Simulation summary

InAl3SbAs3 [Pm, No. 6] by MACE-MPA-0 (machine-learned potential) -> bulk modulus B_0 63 GPa